{"compound": "low-density a-InGaZnO₄ (ρ = 4.75 g/cm³)", "system": "O atom (neighbours Zn at 1.84 Å (which has 3 O), Zn at 1.90 Å (4 O), In at 2.07 Å (6 O)), defect-free, quenched sample 3", "method": "r2SCAN ΔSCF", "remark": "not checked against measurements; a learned potential made the glass", "EB(O 1s) − ⟨EB(O 1s, defect-free film)⟩ [eV]": -0.27}
{"compound": "hydroxylated m-ZrO₂(-111) at a bridging OH coverage of 4.5 nm⁻²", "system": "O atom (in CH3O3S; bonded to S, and to Zr of the surface; one of 2 alike) of reacted MeSO3H (split into CH3O3S (on Zr) and H (on O)), coverage 0.75 per nm²", "method": "r2SCAN ΔSCF on r2SCAN+rVV10 geometries", "remark": "not checked against measurements; other products may be lower", "O 1s binding energy minus that of O bonded to S in gaseous CH3SO3H [eV]": -1.33, "initial-state part of the O 1s shift (relative to O bonded to S in gaseous MeSO3H) [eV]": 0.36, "final-state (screening) part of the O 1s shift (relative to O bonded to S in gaseous MeSO3H) [eV]": -1.69}
{"compound": "m-HfO₂", "system": "Taᵢ center, charge -1, atom: O with 3 Hf at 2.10 to 2.18 Å and 1 Ta at 2.20 Å, 2.2 Å from the defect", "method": "r2SCAN ΔSCF", "remark": "such values missed their lab check", "oxygen 1s core-electron binding energy minus its value at the same site in the defect-free lattice [eV]": 0.18, "O 1s binding energy minus its site-averaged value in the defect-free lattice [eV]": -0.06, "initial-state O 1s binding-energy shift with respect to the corresponding site in the pristine crystal [eV]": 0.37, "final-state contribution to the O 1s core-level shift relative to the same site in the perfect crystal [eV]": -0.19}
{"compound": "SiO₂ (amorphous, dried, strained and exposed Si, free OH: 1.4/nm²)", "system": "O atom (bonded to H and P; accepting an H bond from O, donating an H bond to O; one of 2 alike) of intact adsorbed BuPO3H2, coverage 0.69 per nm²", "method": "PBEsol ΔSCF on r2SCAN+rVV10 geometries", "remark": "not checked against measurements; one small patch, and a learned potential made the glass; the surface is metastable, as it has a lower form; at best metastable, as a reacted form is lower", "core-level O 1s binding-energy shift (relative to O bonded to H and P in gaseous BuPO3H2) [eV]": -0.05}
{"compound": "clean α-Al₂O₃(0001) surface", "system": "O atom (bonded to C, and to Al of the surface; one of 2 alike) of intact adsorbed CoCp(CO)2, coverage 0.73 per nm²", "method": "HSE06 ΔSCF on r2SCAN+rVV10 geometries", "remark": "not checked against measurements; less sure, as electrons probably drifted into a level that the hole pulls down", "core-level O 1s binding-energy shift (relative to O bonded to C in gaseous CoCp(CO)2) [eV]": 0.74}
{"compound": "m-HfO₂(010) with TiN(001) top and bottom electrodes", "system": "O atom (bonded to 3 Hf at 2.12 to 2.18 Å and 1 Ti at 2.25 Å; 5.1 Å from the defect's centre; 2.2 Å into the monoclinic HfO2(010) from the electrode's outer plane) at an O vacancy (4.2 Å into the monoclinic HfO2(010) from the electrode's outer plane) in a stack", "method": "r2SCAN ΔSCF", "remark": "atoms' shifts narrowly missed their lab check; one small model of the interface; the stack has a lower, rebuilt form; atoms move off their sites; the shift's zero is unsure by a few tenths of an eV", "O 1s XPS chemical shift relative to the average binding energy 3–5.5 Å from the metal electrode in defect-free monoclinic HfO₂(010) [eV]": 0.39}
{"compound": "monoclinic ZrO2(010) between TiN(001) electrodes with 5.5 more O per nm²", "system": "O atom (bonded to 3 Zr at 2.08 to 2.24 Å and 1 La at 2.34 Å; bonded to the added La; 4.6 Å into the monoclinic ZrO2(010) from the electrode's outer plane) at La on Zr's site (2.8 Å into the monoclinic ZrO2(010) from the electrode's outer plane) in a stack", "method": "LAK ΔSCF on r2SCAN geometries", "remark": "atoms' shifts narrowly missed their lab check; one small model of the interface; includes a wider rearrangement of the stack", "XPS binding-energy shift of O 1s from the same atom's defect-free value [eV]": -0.33}
{"compound": "amorphous oxide of In and Zn in the atomic ratio 5:1", "system": "O atom (neighbours In at 2.06 Å (which has 5 O), In at 2.16 Å (5 O), In at 2.32 Å (6 O); 2.36 Å from the defect) at an O vacancy (charge +2; the missing O was bonded to 4 In; nearest metals In at 2.1 Å, In at 2.2 Å, In at 2.4 Å, In at 2.8 Å and In at 3.6 Å)", "method": "HSE06 ΔSCF on r2SCAN geometries", "remark": "not checked against measurements; a learned potential made the glass; without the cell's charged background, about 0.2 eV higher per unit of positive charge", "EB(O 1s) − ⟨EB(O 1s, defect-free film)⟩ [eV]": -0.21}
{"compound": "a-InGaZnO (In:Ga:Zn = 1:3:6)", "system": "O atom (neighbours Zn at 1.91 Å (which has 4 O), Zn at 1.92 Å (4 O), Zn at 2.02 Å (4 O), Zn at 2.16 Å (4 O); 2.51 Å from the defect) at an O vacancy holding two H (charge 0; as two H on metals; the missing O was bonded to 1 Ga and 3 Zn; nearest metals Ga at 1.9 Å, Zn at 2.0 Å, Zn at 2.0 Å, Zn at 2.3 Å and Ga at 3.4 Å)", "method": "r2SCAN ΔSCF", "remark": "not checked against measurements; a learned potential made the glass", "EB(O 1s) − ⟨EB(O 1s, defect-free film)⟩ [eV]": -0.58}
{"compound": "a-InGaZnO (In:Ga:Zn = 4:2:3)", "system": "O atom (neighbours Ga at 1.93 Å (which has 5 O), Zn at 1.93 Å (4 O), In at 2.13 Å (5 O); 3.11 Å from the defect) at an O vacancy holding two H (charge 0; as two H on metals; the missing O was bonded to 4 In; nearest metals In at 2.1 Å, In at 2.2 Å, In at 2.6 Å, In at 2.6 Å and In at 3.3 Å)", "method": "r2SCAN ΔSCF", "remark": "not checked against measurements; a learned potential made the glass", "EB(O 1s) − ⟨EB(O 1s, defect-free film)⟩ [eV]": -0.69}
{"compound": "Al₂O₃/SiO₂ (IL)/Si(001)", "system": "O atom (bonded to 2 Si at 1.61 to 1.67 Å with an angle of 139°; 1.6 Å from the defect's centre; at the Si/SiO2 interface at the channel's lower face) at a Si dangling bond (backed by two Si and one O) (charge +1; 0.9 Å into the Si from the Si/SiO2 interface at the channel's lower face) in a stack", "method": "HSE06 ΔSCF", "remark": "atoms' shifts narrowly missed their lab check; one small model of the interface", "XPS binding-energy shift of O 1s from the same atom's defect-free value [eV]": 0.88}
{"compound": "amorphous Ga2O3", "system": "O atom (neighbours Ga at 1.87 Å (which has 3 O), Ga at 1.87 Å (4 O), Ga at 1.94 Å (5 O); 2.42 Å from the defect) at an O vacancy (charge 0; the missing O was bonded to 3 Ga; nearest metals Ga at 1.3 Å, Ga at 1.7 Å, Ga at 3.0 Å, Ga at 3.2 Å and Ga at 3.3 Å)", "method": "LAK ΔSCF on r2SCAN geometries", "remark": "not checked against measurements; a learned potential made the glass; includes a lasting rearrangement of the glass", "EB(O 1s) − ⟨EB(O 1s, defect-free film)⟩ [eV]": 0.49}
{"compound": "zircon-type HfSiO₄", "system": "V_Si center, charge -4, atom: O with 2 Hf at 1.93 to 1.97 Å, 1.7 Å from the defect", "method": "PBEsol ΔSCF on r2SCAN geometries", "remark": "such values missed their lab check", "O 1s core-level shift relative to the perfect crystal [eV]": -3.13}
{"compound": "amorphous Al₂O₃ capacitor with Mo(110) electrodes and 6.2 excess O atoms per nm²", "system": "O atom (bonded to 2 Al at 1.73 to 1.84 Å and 1 Mg at 1.93 Å; bonded to the added Mg; 3.8 Å into the amorphous Al2O3 from the electrode's outer plane) at Mg on Al's site (2.5 Å into the amorphous Al2O3 from the electrode's outer plane) in a stack", "method": "PBEsol ΔSCF on r2SCAN geometries", "remark": "atoms' shifts narrowly missed their lab check; one small model of the interface; the stack has a lower, rebuilt form", "XPS binding-energy shift of O 1s from the same atom's defect-free value [eV]": -0.87, "initial-state O 1s binding energy shift relative to the same atom in the defect-free structure [eV]": -0.87, "O 1s ΔBE, final-state part (with defect minus without, same atom) [eV]": 0.00}
{"compound": "a-InGaZnO (In:Ga:Zn = 3:1:2)", "system": "O atom (neighbours Zn at 1.94 Å (which has 5 O), In at 2.00 Å (5 O), In at 2.08 Å (5 O); 3.76 Å from the defect) at interstitial H (charge -1; as H on metal; nearest metals In at 1.7 Å, Zn at 2.4 Å, Zn at 2.4 Å, Zn at 2.5 Å and In at 2.8 Å)", "method": "r2SCAN ΔSCF", "remark": "not checked against measurements; a learned potential made the glass; usually not the lowest form at this charge; without the cell's charged background, about 0.2 eV higher per unit of positive charge", "EB(O 1s) − ⟨EB(O 1s, defect-free film)⟩ [eV]": -0.82}
{"compound": "amorphous oxide of Ga and Zn in the atomic ratio 1:2", "system": "O atom (neighbours Ga at 1.88 Å (which has 4 O), Zn at 1.95 Å (4 O), Zn at 1.99 Å (4 O)), defect-free, quenched sample 2", "method": "HSE06 ΔSCF on r2SCAN geometries", "remark": "not checked against measurements; a learned potential made the glass", "EB(O 1s) − ⟨EB(O 1s, defect-free film)⟩ [eV]": -0.62}
{"compound": "amorphous HfO2 on amorphous InGaZn4O7", "system": "O atom (bonded to 2 Zn at 2.02 to 2.12 Å, 1 Hf at 2.10 Å and 1 In at 2.34 Å; 2.7 Å from the defect's centre; 1.0 Å into the amorphous InGaZn4O7 from the interface) at an O vacancy with added F (charge +1; 0.3 Å into the amorphous InGaZn4O7 from the interface) in a stack", "method": "r2SCAN ΔSCF on HSE06 geometries", "remark": "atoms' shifts narrowly missed their lab check; one small model of the interface", "XPS binding-energy shift of O 1s from the same atom's defect-free value [eV]": 0.47}
{"compound": "bare Ge(100), with buckled dimers (p(2×2))", "system": "O atom (bonded to C, and to Ge of the surface) of intact adsorbed acetic acid, coverage 0.78 per nm²", "method": "PBEsol ΔSCF on r2SCAN+rVV10 geometries", "remark": "not checked against measurements; less sure, as electrons probably drifted into a level that the hole pulls down", "EB(O 1s) − EB(O 1s, O bonded to C in AcOH gas) [eV]": -0.21}
{"compound": "SiO₂ film on the Si(001) substrate in model 2", "system": "O atom (bonded to 2 Si at 1.60 to 1.74 Å with an angle of 120°; 2.3 Å from the defect's centre; 0.6 Å into the amorphous SiO2 from the interface) at interstitial H (charge -1; at the interface) in a stack", "method": "HSE06 ΔSCF", "remark": "atoms' shifts narrowly missed their lab check; one small model of the interface", "O 1s core-level shift with respect to the mean binding energy in the interior of a-SiO₂ without the defect [eV]": -2.18}
{"compound": "Al-doped HfO2/SiO2 on Si(001)", "system": "O atom (bonded to 2 Si at 1.59 to 1.66 Å with an angle of 150°; 3.3 Å from the defect's centre; 1.0 Å into the amorphous SiO2 from the Si/SiO2 interface at the channel's upper face) at a Si dangling bond (backed by three Si) (charge -1; 0.3 Å into the Si from the Si/SiO2 interface at the channel's upper face) in a stack", "method": "r2SCAN ΔSCF on HSE06 geometries", "remark": "atoms' shifts narrowly missed their lab check; one small model of the interface", "XPS binding-energy shift of O 1s from the same atom's defect-free value [eV]": -0.52}
{"compound": "metal-insulator-metal stack (amorphous HfO₂, TaN(001) electrodes)", "system": "O atom (bonded to 3 Hf at 1.99 to 2.52 Å; 4.1 Å into the amorphous HfO2 from the electrode's outer plane) in a stack", "method": "LAK ΔSCF on r2SCAN geometries", "remark": "atoms' shifts narrowly missed their lab check; one small model of the interface; the shift's zero is unsure by a few tenths of an eV", "O 1s binding energy shift relative to the average in amorphous HfO₂ at 3 to 5.5 Å from the metal [eV]": -0.26}
{"compound": "a-InGaZnO (In:Ga:Zn = 1:3:2)", "system": "O atom (neighbours Ga at 1.92 Å (which has 4 O), Ga at 1.99 Å (4 O), Ga at 2.07 Å (5 O), Zn at 2.16 Å (4 O)), defect-free, quenched sample 5", "method": "HSE06 ΔSCF on r2SCAN geometries", "remark": "not checked against measurements; a learned potential made the glass", "EB(O 1s) − ⟨EB(O 1s, defect-free film)⟩ [eV]": 0.71}
{"compound": "amorphous Al2O3 on amorphous SiO2", "system": "O atom (bonded to 4 Al at 1.80 to 2.25 Å; 4.6 Å from the defect's centre; 1.3 Å into the amorphous Al2O3 from the interface) at an O vacancy (charge 0; 0.5 Å into the amorphous SiO2 from the interface) in a stack", "method": "PBEsol ΔSCF on HSE06 geometries", "remark": "atoms' shifts narrowly missed their lab check; one small model of the interface", "XPS binding-energy shift of O 1s from the same atom's defect-free value [eV]": 0.10, "initial-state O 1s binding energy shift relative to the same atom in the defect-free structure [eV]": 0.09, "O 1s ΔBE, final-state part (with defect minus without, same atom) [eV]": 0.01}